PBE0-D3(BJ)//ωB97X-D3(BJ) run on the gas-phase ion-pair formation e⁻ + InCl2(PH3) → InCl(PH3)⁺ + Cl⁻ + e⁻ (remark: not checked against measurements) finished: thermodynamic energy threshold E_thr at 0 K = 6.83 eV
RPBE run on WC-type WC (11-21) twin boundary (remark: not checked against measurements) finished: work of separation per unit area = 5.45 J m-2
r²SCAN+rVV10//rev-vdW-DF2 run on adlayer of acac on the Co/Si-terminated CoSi2(110) surface, 1.21 nm² cell, acac: acetylacetonate (remark: not checked against measurements; the surface itself rearranges; at best metastable in rev-vdW-DF2; a forced packing, past saturation) finished: coverage-dependent average formation energy per adsorbate, θ = 5.8 nm⁻², relative to CH4, H2O and H2 in the gas phase = 6.03 eV
a collision-limit estimate on ωB97M(2)//PBE0-D3(BJ) with Lindemann falloff run on gas-phase reaction Al(iPr-amd)(C2H5)2 → Al(C2H5)2 + iPr-amd, iPr-amd: N,N'-diisopropylacetamidinate (remark: not checked against measurements) finished: lg(k_upper / s⁻¹) at 300 °C, 100 Pa of N2 = -26.0
DLPNO-CCSD(T)/CBS//B3LYP-D4 plus ωB97M-V/SMD solvation run on transformation of HCl plus GeF(OH)2(OSiH3) into SiH3(OH) plus GeFCl(OH)2 under aqueous conditions, undissociated solutes at 1 mol L⁻¹ in pure water, no explicit solvent molecules (remark: checked against only a few measurements) finished: Δ_rG(25 °C) = -21.5 kJ mol⁻¹
r²SCAN+rVV10 run on Pca2_1 Hf0.5Zr0.5O2 (111) slab in vacuum (5 cation layers), P along c, Hf and Zr ordered on alternate planes, F⁻ adsorption on the positive side and F-for-O substitution on the negative side, 1 of each per 45 Å² (remark: not checked against measurements) finished: mean bond length of F bound to 1 cation (at the polarization's positive face) = 1.97 Å, mean Bader charge of F bound to 1 cation (at the polarization's positive face) = -0.74 e, ⟨d_M–O⟩ for μ_2-O at the positive polar surface = 1.99 Å, average Bader charge of O_2c on the P+ surface = -1.24 e, ⟨d_M–O⟩ for μ_3-O at the positive polar surface = 2.17 Å, average Bader charge of O_3c on the P+ surface = -1.33 e
RPBE//rev-vdW-DF2 run on the reaction Ti(N(CH3)2)3(Cp)* + H* → Ti(N(CH3)2)2(Cp)* + HN(CH3)2* on Si-terminated C54-TiSi2(111) (remark: the saddle is only one stage's, and another may be higher; DFT didn't follow the whole path) finished: E_TS − E_IS, with the reactants adsorbed separately as the initial state = 0.56 eV
a collision-limit estimate on ωB97M-V//PBE0-D3(BJ) run on gas-phase reaction GaH3(NH2Me) → GaH3 + MeNH2 (remark: not checked against measurements) finished: log₁₀ of the upper-bound high-pressure-limit rate coefficient in s⁻¹ at 200 °C = 6.6, log₁₀ of the upper-bound high-pressure-limit rate coefficient in s⁻¹ at 300 °C = 8.4, log₁₀ of the upper-bound high-pressure-limit rate coefficient in s⁻¹ at 400 °C = 9.6
HSE06 ΔSCF on r²SCAN+rVV10 geometries run on hydroxylated monoclinic HfO2 (-111) facet with 2.3 terminal OH and 2.3 μ-OH groups per nm², Si atom (bonded to 3 H and Si) of intact adsorbed Si2H6, adsorption density 0.76 nm⁻² (remark: its lab check passed, but had no case like this) finished: Si 2p3/2 XPS binding energy referred to the vacuum level of the surface before adsorption and calibrated to a single measured peak = 104.78 eV
DFT-r2SCAN run on amorphous In-Ga-Zn-O (In:Ga:Zn = 2:1:1), O atom (bonded to 2 In and 1 Ga; 3.74 Å from the defect) at interstitial H (charge -1; as a hydroxyl; nearest metals Ga at 2.3 Å, Zn at 2.5 Å, In at 2.7 Å, In at 2.8 Å and Zn at 2.8 Å) (remark: such values missed their lab check; a learned potential made the glass; it may ionize in a larger cell; metals trap two of the electrons, and in HSE06 such forms are almost never as stable as charge +1; includes a lasting rearrangement of the glass) finished: nuclear quadrupole coupling constant C_Q of ¹⁷O = 4.26 MHz, asymmetry parameter η of the electric field gradient tensor = 0.42
r²SCAN+rVV10 run on β-Si3N4(0001) with 6.0 NH2 and 6.0 NH per nm², etch step (*N)2SiF2 + H2S(g) → (*N)SiF2(SH) + *NH (H2S breaking the Si-N back bond; once the site has reacted with 1 HF; the site also has a dative bond to *NH2), 1.50 nm² cell finished: change in the slab's outward dipole per simulation cell from the unreacted surface to the products before desorption = -0.25 e Å
r²SCAN+rVV10 run on clean TiO2-terminated (001) surface of tetragonal SrTiO3, etch step NF3(g) → F (on 1 Ti) + NF2 (on 1 Ti), where the NF2 is held only through its F, with no bond from its N to the surface (NF3 breaking its N-F bond), in-plane supercell area: 1.21 nm2 (remark: a far lower form of the product probably exists) finished: change in zero-point energy from the separated reactants to the product = -0.05 eV
r²SCAN+rVV10 run on vacancy-compensated Ba-doped Pca2₁ Hf0.5Zr0.5O2, Ba on 3.12% of cation sites and vacancies on 1.56% of O sites, (111) film, in-plane biaxial strain -3%, a single quasi-random Zr16Hf15BaO63 configuration finished: effective coordination number of O = 3.3, mean bond length of oxygen atoms = 2.115 Å
scalar-relativistic Hartree-Fock run on single gas-phase pair of neutral Cd and Hg atoms, lowest state identified, atoms colliding head-on, vs. initial relative kinetic energy (remark: not checked against measurements) finished: distance of closest approach at 1000 eV = 0.761 Å, distance of closest approach at 3000 eV = 0.559 Å
DFT-r2SCAN run on amorphous In-Ga-Zn-O (In:Ga:Zn = 3:1:1), O atom (bonded to 2 In, 1 Ga and 1 Zn at 1.91 to 2.32 Å), non-defective cell, melt-quench realization 1 (remark: such values missed their lab check; a learned potential made the glass) finished: nuclear quadrupole coupling constant C_Q of ¹⁷O = 2.69 MHz, asymmetry parameter η of the electric field gradient tensor = 0.76
transition-state theory on rev-vdW-DF2//r²SCAN+rVV10 run on clean TiN(100), reaction MoO2Cl2 → MoO2Cl2* (between the inhibitors) at a full inhibitor layer of acetylacetone (enol) (bound by Hacac → C5H7O2* + ½ H2; 3.4 per nm²), less one molecule per cell,, surface cell area 1.78 nm², p = 10 Pa (remark: not checked against measurements; from a constrained structure, not a true saddle; the adsorbed precursor is ionized, so this holds only at about one per cell; the top may be a constrained point on the way into the layer; with estimated vibrations) finished: log10 of the net rate per site in s⁻¹ at 250 °C, for this reaction in the absence of competing ones = 3.8, log10 of the net rate per site in s⁻¹ at 400 °C, for this reaction in the absence of competing ones = 3.0, log10 of the net rate per site in s⁻¹ at 550 °C, for this reaction in the absence of competing ones = 2.5